Simulation summary

Compound	Space group	Case	Functional	Remark	Surface energy [J/m²]
(110) TaNi₄Al₅ surface	P4/mmm	6.0 Å thick film	HSE06	doubtful: it includes the strain energy of another functional's geometry	1.93